Simulation summary

- wurtzite GaN with 4.17% Cr on the cation sublattice, fully relaxed, single Ga46Cr2N48 SQS, single domain: r2SCAN+rVV10 (remark: this method missed its lab check; the gap is narrow, which makes responses unsure) film piezoelectric modulus d33,f under substrate clamping, along c 2.25 pm/V
- sodium- and yttrium-codoped wurtzite ZnO, with 16.7% and 16.7% of cation sites occupied, respectively, fully relaxed, single Zn32Na8Y8O48 SQS, single domain: DFT (PBEsol) (remark: the same calculation in r2SCAN+rVV10 missed its lab check; functionals disagree widely) film piezoelectric modulus d33,f under substrate clamping, along c 18.32 pm/V
- Zn-substituted polar orthorhombic ZrO2 with Zn on 3.12% of cation sites and 1.56% of the O sites vacant to compensate it, (001) film, +2% biaxial strain, Zr31ZnO63 SQS cell, single domain, axis 1 = long axis, axis 3 ∥ P (fluorite reference): DFT (PBEsol) (remark: not checked against measurements) clamped-film piezoelectric coefficient d33,f along the film normal -6.06 pm/V
- polar Pca2₁ Hf0.5Zr0.5O2 with cation-site fractions of 9.38% Y and 9.38% V, fully relaxed (zero stress), one Hf13Zr13Y3V3O64 SQS realization, single ferroelectric domain, Voigt axes 1 ∥ long lattice vector and 3 ∥ P counted from fluorite: HSE06 hybrid DFT (remark: not checked against measurements; the polar phase is strongly distorted; functionals disagree widely) film piezoelectric modulus d33,f under substrate clamping, along c -6.43 pm/V